DFT results

HSE06 hybrid DFT gives Hf3TeSe2S3 (Cm) a calculated E_g (direct) of 1.78 eV.
r2SCAN meta-GGA gives RhCu2 (P-3m1) a formation energy per atom of 0.04 eV atom⁻¹.
r2SCAN+rVV10 gives NiBrCl2 (P2/m) a volume per atom of 24.0 Å^3/atom.
r2SCAN+rVV10 predicts that NaYBe4N4 (I4/mcm) has a formation energy per atom of -1.24 eV atom⁻¹.
r2SCAN+U predicts that orthorhombic CaMoO3 has a maximum on-site magnetic moment of 1.02 μB, a magnetic polarization J of 0.00 T and an energy by which FM order is favored over the best competing order of -62 meV per magnetic atom.
r2SCAN+U predicts that NiCoMnF6 (Cmmm) has a net spin moment of 0.11 μB per atom.
r2SCANh gives KTi2(BO3)3 (P63/m) a calculated E_g (direct) of 4.55 eV, a theoretical density of 2.87 g cm⁻³ and an energy relative to competing phases of 87 meV per atom.
r2SCAN meta-GGA predicts that (H3O)Rb2(HSO4)(SO4)·H2O (P1) has a net spin moment of 0.00 μB per atom.